[HSE06-D3(BJ)//r2SCAN+rVV10] a-SiO2 (4.1 OH/nm²), MoCl5 adsorbed on a full inhibitor layer of methanesulfonic acid (bound by MeSO3H + OH* → CH3SO3* + H2O; 3.4 per nm²), 1.45 nm² cell (remark: not checked against measurements; one patch of a glass that a learned potential made; the slab has a lower form): molecular E_ads, negative for exothermic adsorption = -0.81 eV